Computed values

Task: estimate the DFT-HSE06 result for carbon on the aluminum site adjacent to fluorine on the oxygen site in alpha-aluminium oxide (charge +3, spin 1/2, about C1 symmetry, nucleus: O with 3 Al at 1.80 to 1.85 Å, 2.65 Å from the atom with the most spin).
Answer: isotropic ¹⁷O hyperfine coupling a -6.30 MHz, axial ¹⁷O hyperfine coupling b (A∥ = a + 2b) -5.11 MHz, quadrupole coupling eQVzz/h of ¹⁷O 3.81 MHz, field-gradient asymmetry η 0.34, net spin on the atom (in its Voronoi cell) 0.027 electrons and net s spin on the atom (in its PAW sphere) 0.001 electrons

Q: What does DFT-HSE06 give for Nb on Hf's site next to interstitial F in monoclinic HfO2 (P21/c) (charge -2, spin 1, about C1 symmetry, nucleus: O with 3 Hf at 2.14 to 2.25 Å and 1 Nb at 2.19 Å, 2.19 Å from the atom with the most spin)?
A: The isotropic ¹⁷O hyperfine coupling a is 0.82 MHz, the axial ¹⁷O hyperfine coupling b (A∥ = a + 2b) is 2.03 MHz, the quadrupole coupling eQVzz/h of ¹⁷O is 1.01 MHz, the field-gradient asymmetry η is 0.57, the net spin on the atom (in its Voronoi cell) is 0.064 electrons and the net p spin on the atom (in its PAW sphere) is 0.012 electrons.